Simulation summary

* monoclinic HfO2 (space group P21/c), N on O's site next to a vacancy of O, charge +3, on the O site with 3 Hf at 2.04 to 2.14 Å: DFT (r2SCAN) Q_Hf (Bader, single atom at r = 1.9 Å from the defect centre) 2.56 e, Q_O (Bader, single atom at r = 2.2 Å from the defect centre) -0.93 e, Q_O (Bader, single atom at r = 2.3 Å from the defect centre) -1.32 e, partial charge q from Bader analysis of one O atom 2.7 Å away from the defect center, the lower in signed value of 2 types there -1.35 e, Bader charge of one O atom 2.7 Å from the defect center (higher value of the 2 types at that distance) -1.29 e, Q_Hf (Bader, single atom at r = 2.8 Å from the defect centre) 2.63 e
* monoclinic HZO (space group Pc), C(O) defect, polar orthorhombic phase, Hf and Zr in alternate (001) planes, charge +2, on the O site with 2 Hf at 2.12 to 2.24 Å and 2 Zr at 2.15 to 2.26 Å, atom: Hf with 6 O at 2.03 to 2.27 Å and 1 C at 2.18 Å, 2.2 Å from the defect: DFT (r2SCAN) ground-state Bader charge of Hf 2.50 e, Δq_Bader(Hf) relative to the pristine bulk -0.16 e
* α-cristobalite SiO2(101) with 4.9 single silanols per nm², Hf atom (in C9H21HfO3; bonded to 3 O, and to 2 O of the surface) of the adsorbed product of the step O-H* + Hf(OiPr)4 → O-Hf(OiPr)3* + iPrOH, coverage 0.61 per nm²: r2SCAN on r2SCAN+rVV10 geometries (remark: the product may have lower forms) Bader charge on Hf in the ground state 2.58 e, net Bader charge of the core-ionized hafnium atom, core-hole charge included 2.73 e, increase in the adsorbate's Bader electron population with the core hole (an overestimate of the charge transfer) 0.26